First-principles data

EuAu2Hg in Cmcm, (110) surface
functional: DFT (r2SCAN)
molecular H2 adsorption energy (DFT, r2SCAN): -0.09 eV

Y2Rh3Ge in R-3m, (01-12) surface
functional: DFT (r2SCAN)
molecular H2 adsorption energy (DFT, r2SCAN): -0.20 eV

Sc5Hf3N8 in R-3m, (01-12) surface
functional: DFT (r2SCAN)
molecular H2 adsorption energy (DFT, r2SCAN): -0.11 eV

LiAsSe2 in Cc, (010) surface
functional: DFT (r2SCAN)
molecular H2 adsorption energy (DFT, r2SCAN): -0.07 eV